First-principles data

| Crystal | Symmetry | Case | Theory | Remark | Result | lab value |
|---|---|---|---|---|---|---|
| tetragonal Pd2Ti | I4/mmm | lithium atom occupying a palladium lattice site (Li_Pd), on 1 of 18 sublattice sites | LDA | - | electronic DOS in a window of about ±0.4 eV centered on the Fermi energy 0.648 states/eV per atom | - |
| HfO2 | Pbcn | - | HSE06 | - | calculated max. energy gap near E_F 6.401 eV; calculated energy gap between occupied and unoccupied states 6.401 eV | HfO2 (phase not stated): band gap = 6.0 eV (gate oxide) |
| tetragonal Sc2GeSe4 | I41/amd | - | TPSSh | - | calculated max. energy gap near E_F 1.234 eV; calculated energy gap between occupied and unoccupied states 1.234 eV | - |
| monoclinic Zn3BeSeTe3 | Cm | (010) surface plane, slab thickness = 6.2 Å | vdW-DF3-opt1 | doubtful: it includes the strain energy of another functional's geometry | surface formation energy 0.41 J m⁻² | - |
| monoclinic RhTiCoSe4 | Cm | (010) surface plane, slab thickness = 3.5 Å | r2SCAN | - | mean distance to the closest neighbouring atom 2.387 Å; extent of the slab's atomic coordinates along the surface normal 2.549 Å; minimum interatomic distance 2.377 Å | - |
| MgCd2S2Te | P3m1 | (11-20) surface, 8.5 Å film | r²SCAN+D4+SOC | doubtful: it includes the strain energy of another functional's geometry | surface formation energy 0.42 J m⁻² | - |
| tetragonal In2CuAgTe4 | I-42m | (100) surface plane, slab thickness = 12.6 Å | HSE06 | - | ionization potential 5.66 eV | - |
| tetragonal AlZn | P4/nmm | (100) surface plane, slab thickness = 9.8 Å | HSE06 | doubtful | electronic DOS in a window of about ±0.2 eV centered on the Fermi energy 0.256 states/eV per atom | - |